With DFT (r2SCAN), we obtain for CaMgAg (P-62m) an electronic DOS at the Fermi energy of 0.52 per eV per atom.
Calculations on Ti4ON (I4_1md) with DFT (r2SCAN) yield an electronic DOS at the Fermi energy of 0.44 per eV per atom.